DFT-r2SCAN predicts that LiTaIrAl (F-43m) has an isotropic average of the lattice thermal conductivity tensor at 300 K of 38.28 W/(m K) and a Tr(κL)/3 at 300 K with zero isotopic mass variance of 38.60 W/(m K).